Simulation summary

Task: estimate the transition-state theory on rev-vdW-DF2//r2SCAN+rVV10 (no better than guessing on published processes) result for the initial uptake of MoO2Cl2 after the inhibitor butanal (100 Pa; a full layer wherever it stays) on bare TiSi2(001) (C54 phase) vs OH-terminated amorphous HfO2 (6.7 groups/nm²) (under 10 Pa of precursor) (remark: this method missed its lab check on sticking probabilities; first steps on ideal surfaces, not a film's selectivity; one patch of a glass that a learned potential made; the slab has a lower form; this approach missed its lab check on selectivity; uptake on HfO2 is rough).
Answer: lg of the uptake rate on TiSi2(001) relative to that on HfO2, at 250 °C 0.0

Task: estimate the r2SCAN+rVV10 result for H2 adsorbed on a full inhibitor layer of 1,2,4-triazole (bound by triazole + OH* → C2H2N3* + H2O; 3.4 per nm²) on amorphous SiO2 with 4.1 OH per 100 Å² of surface (1.45 nm² supercell) (remark: one patch of a glass that a learned potential made; the slab has a lower form).
Answer: adsorption-induced change in cell dipole moment, positive with the positive end outward -0.03 e Å, ZPE correction to the adsorption energy 0.07 eV and harmonic adsorption entropy at 250 °C and 1 bar -80 J/(mol K)

Task: estimate the B2GP-PLYP-D3(BJ)//ωB97X-D3(BJ) result for the gas-phase dissociative ionization e⁻ + HfCl3(StBu) → HfCl3⁺ + StBu + 2 e⁻ (remark: not checked against measurements).
Answer: thermochemical reaction threshold ΔE(0 K) 11.84 eV

Task: estimate the r2SCAN+rVV10 result for zinc blende GaN with Zn on 8.33% of the cation sites and Ta on 4.17% of the cation sites (stress-free, one quasi-random Ga42Zn4Ta2N48 cell).
Answer: average Bader charge of Ga 1.65 e, average Bader charge of Ta 2.50 e, average Bader charge of Zn 1.11 e and average Bader charge of N -1.64 e

Q: What does DFT-r2SCAN give for an O vacancy with added S near the interface of amorphous SiO2 on amorphous InGaZnO4 (model 2) (1.2 Å into the amorphous InGaZnO4 from interface 1) (remark: one site in one model; the glass itself may hold the carrier; includes a wider rearrangement of the stack; its depth differs with its charge; the same calculation in HSE06 missed its lab check)?
A: The (+2/0) charge transition level above the VBM of amorphous InGaZnO4 is 0.50 eV.

Task: estimate the DFT-r2SCAN result for C15 ScIr2 (Fd-3m) (r2SCAN-optimized geometry) (remark: the lattice has imaginary phonons at 295 K in one or more functionals).
Answer: average Fermi velocity 3.18 ×10⁵ m/s

Task: estimate the r2SCAN+rVV10 result for the ligand transfer F* + TiCl4 → Cl* + TiFCl3, which hands Cl to a top Al atom (originally bonded to 2 O and 2 F) on surface-fluorinated α-Al2O3(0001), 10.2 F nm⁻² (1.37 nm² surface cell) (remark: the starting site has a lower form).
Answer: QTAIM charge of the reacting Al atom in the transition state 2.57 e, QTAIM charge of the reacting F atom in the transition state -0.79 e, QTAIM charge of the reacting Ti atom in the transition state 2.11 e and QTAIM charge of the reacting Cl atom in the transition state -0.80 e

Task: estimate the r2SCAN+rVV10 result for wurtzite ZnO:Al with 12.5% cation-site substitution and 6.25% of cation sites vacant for charge compensation (no applied stress, one SQS realization with cell contents Zn39Al6O48).
Answer: volumetric mass density 5.267 g/cm^3, effective frequency of polar phonons polarized perpendicular to c 408 cm-1 and effective polar phonon frequency for E ∥ c 365 cm-1

Task: estimate the a mean-field microkinetic model on rev-vdW-DF2 (worse than guessing on published processes) result for thermally activated ALD of Ir on the (111) face of iridium by dosing Ir(EtCp)(1,5-COD) and then H2O2 (doses: 10 Pa for 2 s then 100 Pa for 10 s, with 5 s purges, cod: 1,5-cyclooctadiene) (remark: this model missed its lab check; the model has no sink for the precursor's carbon, so any that stays limits growth; rests on which adsorbates are assumed to crowd each other; the precursor may go on decomposing, so the real window may end far lower; the film may be impure).
Answer: lower limit of the ALD temperature window (scanned from 50 to 400 °C) 300 °C

Task: estimate the DFT-r2SCAN result for an In atom (neighbours O at 2.07, 2.08, 2.16 and 2.17 Å; nearest metal Zn at 3.09 Å; 1.92 Å from the defect) at an O vacancy (charge +1; the missing O was bonded to 2 In and 1 Ga; nearest metals Ga at 1.9 Å, In at 1.9 Å, In at 2.5 Å, Zn at 3.2 Å and In at 3.5 Å) in a-InGaZnO4 (low density, 5.53 g/cc) (remark: not checked against measurements; a learned potential made the glass; this method's Ga and In couplings were 30 to 70% too small in two measured radicals; the isotropic part lacks core polarization; this form is never the stable one in HSE06).
Answer: ¹¹⁵In isotropic hyperfine coupling constant 933 MHz, smallest-magnitude eigenvalue of the In-115 hyperfine matrix 877 MHz, principal value of A(¹¹⁵In) with the second-largest magnitude 883 MHz and ¹¹⁵In hyperfine coupling tensor principal component (largest in magnitude) 1041 MHz

Q: What does LAK on r2SCAN geometries give for a Zn atom (bonded to 4 O; 2.57 Å from the defect) at interstitial H (charge -1; as a hydroxyl; nearest metals Zn at 2.5 Å, Zn at 2.6 Å, Zn at 2.7 Å, Zn at 3.0 Å and Zn at 3.0 Å) in amorphous GaZnO_x (Ga/Zn = 1/5) (remark: such values missed their lab check; a learned potential made the glass; it may ionize in a larger cell; metals trap two of the electrons, and in HSE06 such forms are almost never as stable as charge +1)?
A: The ⁶⁷Zn quadrupole coupling C_Q (eQV_zz/h) is 22.5 MHz.

Task: estimate the transition-state theory on r2SCAN-D4//PBE0-D3(BJ) result for the gas-phase reaction Zn(nPr)2 → ZnH(nPr) + propene (remark: not checked against measurements).
Answer: base-10 logarithm of the high-pressure limiting rate constant (in s⁻¹) at 200 °C -4.7, base-10 logarithm of the high-pressure limiting rate constant (in s⁻¹) at 300 °C -1.5 and base-10 logarithm of the high-pressure limiting rate constant (in s⁻¹) at 400 °C 0.7